Simulation summary

With r²SCAN, we obtain for Cu₂GaSi [P4/mmm, No. 123] a ρ of 7.141 g/cc, a ⟨d_NN⟩ of 2.607 angstrom, a cell length a of 2.646 angstrom, a unit cell dimension c of 7.470 angstrom and a mean bond length between the Cu site and its 13 nearest neighbours of 2.718 angstrom. With HSE06, we obtain for ScZn3InO6 [R3m] (at 2 GPa) a calculated lowest direct bandgap of 3.091 eV.